1. Cs2O2 [Immm]: HSE06 high-frequency dielectric constant 2.76, lowest zone-center optical phonon frequency 65 cm-1, highest Γ-point phonon frequency including LO–TO splitting 874 cm-1
2. CsLuCdTe3 [Cmcm]: r2SCAN+rVV10 total magnetic moment per atom 0.00 Bohr magnetons per atom
3. NaMg2CdIn2 [P4/mmm]: r2SCAN phonon-limited resistivity along the most conductive direction at room temperature 6.84 micro-ohm cm, electrical resistivity anisotropy ratio (max/min) 2.63, Ziman resistivity ρ_e-ph at T = 77 K (r²SCAN) 1.75 micro-ohm cm, r2SCAN phonon-limited TCR at room temperature 0.35 % per K, electron transport lifetime τ_tr at room temperature (Drude model, r2SCAN) 10.0 fs, ħω_p (r²SCAN) 7.52 eV
4. Cs2Pt [P-3m1]: r2SCAN mean atomic volume 46.0 A^3/atom
5. Na3SbO3 [I-43m]: DD-r2SCANH with spin-orbit coupling calculated band gap 5.30 eV
6. Au3NbSe4 [P-43m]: r2SCAN ε_∞ (r2SCAN) 8.12
7. SeO2 [Pmc21]: r2SCAN mass density 4.16 g/cc, decomposition energy (negative if stable) 8 meV per atom, energy of cohesion 3.43 eV per atom; vs experimental value: SeO2 (selenolite, P42/mbc): density 4.162 g/cm³
8. Zn8Al [R-3m]: anisotropic Eliashberg theory in r2SCAN anisotropic Migdal–Eliashberg critical temperature T_c calculated with r²SCAN 0.8 K
9. Cs2Zn10P3I13 [Cm]: HSE06 calculated band gap 3.22 eV
10. CuPt-ordered InGaAs2 [R3m]: r2SCAN mass density 5.42 g/cc, decomposition energy (negative if stable) 34 meV per atom, energy of cohesion 3.13 eV per atom
11. CaMg2TeO6 [R3]: r2SCAN mass density 4.55 g/cc, decomposition energy (negative if stable) 41 meV per atom, energy of cohesion 4.88 eV per atom
12. TlCrS2 [R3m]: r2SCAN+rVV10 total magnetic moment per atom 0.75 Bohr magnetons per atom; vs experimental value: TlCrS2 (phase not stated): saturation moment per atom 0.497 μB (powder, 3 K)
13. KAuTe [P63/mmc]: r2SCAN formation enthalpy -0.77 eV per atom
14. LiInGa [Pmma]: PBEsol mean atomic volume 19.0 A^3/atom
15. ordered In0.5Al0.5Sb [R3m]: r2SCAN+rVV10 with independent particles and r2SCAN+rVV10's gap electronic contribution to the relative permittivity at the independent-particle level 12.27, polarization anisotropy of the absorption onset 0.18 eV
16. CsCoTi2O6 [P-31m]: r2SCAN+rVV10 calculated band gap 2.14 eV
17. Nb2HTe4 [R3m]: r2SCAN calculated band gap 0.00 eV
18. YbNiH3 [Pm-3m], wavelength: 633, thickness: 10: r2SCAN a* (+ red, − green) -6, CIE b* -8, C* value in CIELAB colour space 10, solar absorptance of a flat surface 47 %, daylight transmittance at a film thickness of 10 nm 52 %, spectral bandwidth of optical hyperbolicity 0.00 eV
19. CsHfF5 [P4/m]: r2SCAN+rVV10 total magnetic moment per atom 0.00 Bohr magnetons per atom
20. LiHF2 [R-3m]: rev-vdW-DF2 mean atomic volume 8.6 A^3/atom
21. CsCl-type SrCd: linear response in PBEsol electron-phonon coupling strength 0.35
22. KNaZn2P2 [Pmma]: r2SCAN+rVV10 mass density 3.22 g/cc, decomposition energy (negative if stable) 22 meV per atom, energy of cohesion 2.62 eV per atom
23. ScZr2Tc [Fm-3m]: r2SCAN (remark: the magnetic order is undecided) largest atomic magnetic moment 0.08 μ_B, saturation magnetic polarisation J_s 0.03 T, absolute value of the spin polarization at E_F 1 %, energy advantage of parallel spin alignment over the best alternative arrangement 0.0 meV per magnetic atom
24. Mg2Cu2GeSi [P4mm]: PBEsol resistivity of a square wire of width 8 nm at room temperature 17.9 micro-ohm cm